At the HSE06 ΔSCF on r2SCAN+rVV10 geometries level, a Mo atom (in C10H24MoN3; bonded to 3 N, and to O of the surface) of the adsorbed product of the step O-H* + Mo(NtBu)2(NMe2)2 → O-Mo(NtBu)2(NMe2)* + HNMe2 on α-cristobalite SiO₂(101) surface with 4.9 single silanol groups per nm² (adsorbed at a surface density of 0.61 × 10¹⁴ per cm²) (remark: not checked against measurements; the product may have lower forms; less sure for a transition metal in a compound) shows a core-level Mo 3d5/2 binding-energy shift (relative to Mo bonded to 4 N in gaseous Mo(NtBu)2(NMe2)2) of 0.98 eV.

At the HSE06 hybrid DFT level, the Si_2Ge≡Si• center near the nitrided SiO₂/Si₀.₇₅Ge₀.₂₅(110) interface (Si₀.₇₅Ge₀.₂₅ strained to match Si) (depth in Si₀.₇₅Ge₀.₂₅ = 0.7 Å, relative to interface 1) (remark: one site in one model; shallow levels aren't counted) shows a stable charge state at the VBM of Si₀.₇₅Ge₀.₂₅ of 0.00 e and a most stable defect charge when the Fermi energy is at the bottom of the Si₀.₇₅Ge₀.₂₅ conduction band of -1 e.

According to HSE06 ΔSCF on r2SCAN geometries, a Ga atom (neighbours O at 1.88, 1.89, 1.93, 1.93 and 2.06 Å; nearest metal Zn at 2.96 Å; 2.49 Å from the defect) at interstitial H (charge +1; as a hydroxyl; nearest metals Ga at 2.3 Å, In at 2.5 Å, Ga at 2.5 Å, Zn at 2.6 Å and Ga at 2.7 Å) in a-InGaZnO₄ obtained at a quenching rate of 270 K ps⁻¹ (remark: not checked against measurements; a learned potential made the glass; without the cell's charged background, about 0.2 eV higher per unit of positive charge) has a Ga 2p BE shift vs. mean Ga BE of the defect-free film of 0.04 eV.

According to RPBE//rev-vdW-DF2, CH₃CH₂CH₂C/HfSi(210) (Si termination, lattice parameters b < c < a) (remark: the same calculation in rev-vdW-DF2 missed its lab check) has a reaction energy of formation from gaseous CH₄ and gaseous H₂ of 4.00 eV.

At the RPBE//r2SCAN+rVV10 level, the etch step (*Ge)2(*GeCl)GeCl + NH3(g) → (*Ge)2(*GeCl)Ge(NH2) + HCl(g) (NH3 replacing Cl) on Ge(100)-(2×1), with one Cl on each dimer atom (1.28 nm² cell) (remark: r2SCAN+rVV10 missed its lab check on barriers; the saddle may be that of another motion) shows an activation barrier relative to the adsorbed reactants of 0.52 eV, a barrier height relative to the separated reactants of 0.90 eV, a reverse activation barrier measured from an intermediate state of 0.09 eV and a ΔE_overall (maximum of later-state minus earlier-state energy, incl. desorption) of 0.90 eV.

According to r2SCAN meta-GGA, the O atom (of those within 4 Å) whose 1s level changes most at an O vacancy (charge 0) in amorphous InGaO_x (In/Ga = 3/1) (remark: such values missed their lab check; a learned potential made the glass; some sites may ionize in a larger cell; some sites aren't minima in HSE06; some sites include a lasting rearrangement of the glass) has an average absolute ¹⁷O quadrupole coupling constant C_Q for 14 sites of 4.40 MHz, a ¹⁷O C_Q magnitude (min of 14 sites) of 1.43 MHz, an upper end of the range of ¹⁷O C_Q magnitudes across 14 sites of 6.86 MHz, a variability (1 SD) in the magnitude of the ¹⁷O QCC (C_Q) across 14 sites of 1.55 MHz, a 5-site mean of the magnitude of C_Q = eQV_zz/h for O-17 bound to 2 In and 1 Ga of 5.14 MHz and a size of the quadrupole coupling C_Q of ¹⁷O (mean over the 4 sites where it's bonded to 3 In) of 4.64 MHz.

According to r2SCAN+rVV10, 1L MoS₂, adsorbed fluorine at an areal density of 1.4 atoms/nm² (periodic surface cell, 1.40 nm² in area) has a number of severed backbonds in the slab cell of 0.0.

According to ωB97M-V//ωB97X-D3(BJ), gaseous SiCl2(OiPr) (name: dichloro(isopropoxo)silicon) has a cation relaxation energy (E_relaxed − E_neutral geometry) of -1.38 eV and an energy change on structural relaxation of the anion after vertical electron attachment of -1.26 eV.

At the RPBE//rev-vdW-DF2 level, splitting of Ru(CH₃)Cl₃* into co-products RuCl₃* and CH₃* on the (0001) face of ruthenium (remark: further bonds break past the saddle) shows an activation barrier relative to the adsorbed reactant of 0.55 eV.

At the DFT-LDA level, Hf₀.₅Zr₀.₅O₂ (polar orthorhombic Pca2₁) doped with Mg on 3.12% of the cation sublattice and charge-balanced by vacancies on 1.56% of O sites (film orientation (111), 0% biaxial strain, Zr₁₆Hf₁₅MgO₆₃ simulation cell, one quasi-random structure) (remark: not checked against measurements) shows a calculated band gap (counting any defect levels) of 3.65 eV.

At the r2SCAN+rVV10 level, a gain peak (mostly the scissor of NH2 bonded to Si) in the infrared difference spectrum (after less before, reacting groups only, field normal to the surface, 20 cm-1 line width) of the step N-MoF5* + N2H4 → N-MoF4(NHNH2)* + HF (earlier: MoF6 binds at N-H and loses F as HF; one surface proton had also moved) on β-Si3N4(0001) with 6.0 NH2 and 6.0 NH per nm² (1.5 nm² cell) (remark: not checked against measurements; the product may have lower forms) shows an increase in IIR per cell, reported as one line of the same peak amplitude of 22 km/mol.

At the RPBE//rev-vdW-DF2 level, Cl atom transfer from adsorbed SiCl₂F to the Si-terminated CoSi₂(111) surface, leaving SiClF* (remark: not checked against measurements) shows a ΔE_rxn (species adsorbed separately) of 0.19 eV.

According to r2SCAN molecular dynamics, the recoil ejection of F from the surface of initially bare Si(100), with buckled dimers (p(2×2)), then modified (added HF: 1.7 per nm²) (kick along the outward normal to the F atom, which has 1 F-Si bond to the surface and is outermost, 1.18 nm² cell at 0 K, one trajectory after a recoil of 6.825 eV) has an outward normal displacement of F at t = 6.76 fs of 0.53 Å, an outward normal displacement of F at t = 14.83 fs of 1.06 Å, an outward normal displacement of F at t = 23.83 fs of 1.54 Å, an outward normal displacement of F at t = 35.83 fs of 2.04 Å and an outward normal displacement of F at t = 49.33 fs of 2.51 Å.

According to harmonic transition-state theory on r2SCAN+rVV10//rev-vdW-DF2, the fragmentation of adsorbed SiBr₂CH₃ into CH₃ and SiBr₂ adspecies on Si-terminated t-MoSi₂(112) (remark: the same calculation in rev-vdW-DF2 missed its lab check on barriers) has a log10 of the forward rate constant in s⁻¹ at 200 °C of -6.7, a log10 of the forward rate constant in s⁻¹ at 300 °C of -3.3, a log10 of the forward rate constant in s⁻¹ at 400 °C of -0.9 and a common logarithm of the rate constant of the back reaction in s⁻¹ per site, at 300 °C and unit coverages of -5.3.

According to ωB97M-V//ωB97X-D3(BJ), the gas-phase oxygen transfer MoI4 + N2O → MoOI4 + N2 (remark: this method missed its lab check on transition metals' reaction enthalpies) has a ΔrH(298 K) of -234.8 kJ/mol, a Gibbs free energy change for the reaction at 100 °C and 1 bar of -235.2 kJ/mol, a Gibbs free energy change for the reaction at 200 °C and 1 bar of -235.8 kJ/mol, a Gibbs free energy change for the reaction at 300 °C and 1 bar of -236.5 kJ/mol and a Gibbs free energy change for the reaction at 400 °C and 1 bar of -237.3 kJ/mol.

According to scalar-relativistic r2SCAN, an isolated pair of neutral Ne and Xe atoms (lowest electronic state found, relative to the separate atoms) (remark: this method missed its lab check on noble gases' repulsion below 80 eV) has a V(r = 1.1 Å) of 62.46 eV, a V(r = 1.2 Å) of 42.25 eV, a V(r = 1.3 Å) of 29.64 eV, a V(r = 1.4 Å) of 21.43 eV, a V(r = 1.5 Å) of 15.78 eV and a V(r = 1.6 Å) of 11.70 eV.

At the r2SCAN meta-GGA level, the Σ61 (954)[-111] symmetric tilt grain boundary in bcc Mo shows a radius of the largest sphere that contains no nucleus of 2.03 Å.

At the binary-encounter-Bethe (BEB) theory on Hartree-Fock orbitals with an ωB97M-V threshold level, gaseous GaMe(AsH3) (name: (arsine)(methyl)gallium) (remark: not checked against measurements) shows a total electron ionization cross section at 50 eV of 11.8 Å², a total electron ionization cross section at 70 eV of 12.0 Å², a total electron ionization cross section at 100 eV of 11.2 Å², a total electron ionization cross section at 200 eV of 8.56 Å², a total electron ionization cross section at 500 eV of 5.01 Å² and a total electron ionization cross section at 1000 eV of 3.07 Å².

According to r2SCAN meta-GGA, one excess K atom in organosilicate low-k dielectric (SiCOH) with 1/4 of bridges as CH₂ (q = +1, midgap Fermi level, mean over the most stable site in each supercell) (remark: not checked against measurements; the glass is a bond-switching model) has a heat of solution relative to bulk K of -1.58 eV and an E_sol (ref. free K atom) of -2.42 eV.

At the r2SCAN+rVV10 level, the reaction [C2H5S]* + HfCp(NMe2)3 → NMe2* + [C2H5S]Hf(C5H5)(NMe2)2 (HfCp(NMe2)3 = (cyclopentadienyl)tris(dimethylamido)hafnium) at a full inhibitor layer of ethanethiol (bound by EtSH + OH* → C2H5S* + H2O; 3.3 per nm²), less one molecule per cell, on amorphous HfO2 with 6.7 OH per nm² (1.19 nm² cell) (remark: not checked against measurements; one patch of a glass that a learned potential made) shows a ΔEr for forming the adsorbed products from the non-interacting reactants of -0.92 eV.

At the r2SCAN+rVV10//rev-vdW-DF2 level, the dissociation step *CNH → *NH + *C on the (100) facet of TiN terminated by both N and Ti (remark: the same calculation in rev-vdW-DF2 missed its lab check) shows an activation barrier relative to the adsorbed reactant of 1.51 eV.

At the CCSD(T)//ωB97X-D3(BJ) level, Cl⁻ production by DEA to gas-phase TiCl₃Br with TiCl₂Br as the neutral fragment (remark: not checked against measurements; some of this molecule's thresholds have a large triples correction) shows a thermochemical threshold Eth(0 K) of 0.46 eV.

According to r2SCAN meta-GGA, Mg_Ga at the As core of the 90° Shockley partial dislocation in GaAs [F-43m] (Burgers vector 1/6⟨112⟩, line along ⟨110⟩, glide plane (111), core structure: glide set, with the double-period reconstruction, one defect per 16.0 Å of line) has a shortest interatomic distance from Mg in the bulk crystal (charge state -1) of 2.54 Å and a Löwdin atomic charge on Mg in the bulk (q = -1) of 1.43 e.

At the optB88-vdW//rev-vdW-DF2 level, Ir(cyclo[C(CH2)CHCHCHCH])(chd) adsorbed on Ir(111) (chd: 1,3-cyclohexadiene) (remark: the same calculation in rev-vdW-DF2 missed its lab check) shows an E_f [reference phases: Ir(s), CH₄(g), H₂(g)] of 10.17 eV.

According to HSE06 on r2SCAN+rVV10 geometries, a free-standing (101) film of 5 cation layers cut from monoclinic (P21/c) ZrO2 (bare) (remark: not checked against measurements; the k-mesh can miss a band edge) has an EA (bulk band edge, mean of both faces) of 1.91 eV.

At the r2SCAN meta-GGA level, interstitial S in Rh [Fm-3m] (most stable site, S next to 6 Rh) shows a minimum S-Rh distance of 2.14 Å and a distance between the S atom and the closest Rh site of the perfect lattice of 1.90 Å.

At the DFT (PBEsol) level, wz-ZnO with Si and compensating vacancies on 4.17% and 4.17% of the cation lattice sites, respectively (zero pressure, one Zn₄₄Si₂O₄₈ SQS, single-domain state) (remark: not checked against measurements) shows an e33 piezoelectric coefficient of 1.16 C/m², an e31 piezoelectric coefficient of -0.61 C/m², an e15 piezoelectric coefficient of -0.46 C/m² and an e31,eff of a substrate-clamped thin film of -1.16 C/m².

According to PBEsol on HSE06 geometries, a Zr vacancy (VZr) in ordered Hf₀.₅Zr₀.₅O₂ [Pc] (polar orthorhombic phase, Hf and Zr in alternate (001) planes, charge -3, spin 1/2, about C1 symmetry, nucleus: Zr with 7 O at 2.03 to 2.28 Å, 3.2 Å from the atom with the most spin) (remark: this charge is never the stable one; the isotropic part is numerically unsure by about 3 MHz; the isotropic part lacks core polarization) has a ⁹¹Zr Fermi contact term A_iso of 2.16 MHz.

According to r2SCAN-D4/SMD//B3LYP-D4, the Ge–H bond-breaking reaction between HF and the GeH(GeH₃)(OH)–H cluster model of Ge in water (direct mechanism with no adduct intermediate, 3 additional explicit waters, etchant concentration 1 mol/L) (remark: this method missed its lab check) has a reactant-complex free energy at 25 °C, referenced to the free reactants of 15.5 kJ/mol, a Gibbs free energy of activation for Ge–F bond formation, Ge–H bond cleavage and 4 H transfers at 25 °C relative to the separated reactants of 103.3 kJ/mol and a ΔGPC relative to isolated reactants (T = 25 °C) of -14.9 kJ/mol.

At the ωB97M-V//ωB97X-D3(BJ) level, gaseous FeCl(CO)3 (name: tricarbonylchloroiron) (remark: a ground state's spin is unsure) shows a cation relaxation energy (E_relaxed − E_neutral geometry) of -0.95 eV.

At the HSE06 hybrid DFT level, wurtzite GaN with Y on 8.33% of the cation sites (stress-free, one quasi-random Ga44Y4N48 cell, single domain) (remark: not checked against measurements) shows a C11 of 326 GPa, a C12 of 133 GPa, a C13 of 107 GPa, a C33 of 332 GPa and a C44 of 90 GPa.

According to LAK on r2SCAN geometries, an O atom (bonded to 2 In, 1 Ga and 1 Zn; 2.94 Å from the defect) at interstitial H (charge +1; as a hydroxyl; nearest metals In at 2.7 Å, Ga at 2.7 Å, In at 2.7 Å, In at 2.8 Å and In at 2.9 Å) in amorphous oxide with a metal composition of In:Ga:Zn = 4:1:1 (remark: such values missed their lab check; a learned potential made the glass) has a ¹⁷O C_Q of 2.97 MHz.